Simulation summary

When AlP (F-43m) with C on 1.56% of the P sites (3.8×10²⁰ cm⁻³) (periodic array of neutral dopants, at the undoped r2SCAN lattice, no spin-orbit coupling) is calculated with LAK on r²SCAN geometries (remark: not checked against measurements), the band velocity relative to the undoped band's (corrected for the array's band folding, at the Fermi surface) is 0.98, the spectral weight kept by the unfolded band (at the Fermi surface) is 98 %, the share of the band on C (at the Fermi surface) is 1.6 % and the share of the band on the replaced atom before doping (at the Fermi surface) is 1.3 %.
We ran r2SCAN meta-GGA on the recoil ejection of GeCl from the surface of Cl/Si$_{0.5}$Ge$_{0.5}$(100)-(2×1) at a coverage of 1 Cl per dimer atom (kick 50° from the outward normal at a random open azimuth to the group GeCl as a whole, which has 2 Ge-Ge and 1 Ge-Si bonds to the surface and whose Ge lies 2.05 Å below the highest atom, 1.22 nm² cell at 0 K) (remark: Bader's method divides the host's own bonds unreliably) and found that its Bader charge of the kicked Ge (before the kick) is 0.40 e, its mean Bader charge of the Ge bonded to it (before the kick) is -0.20 e and its mean Bader charge of the Si bonded to it (before the kick) is 0.89 e.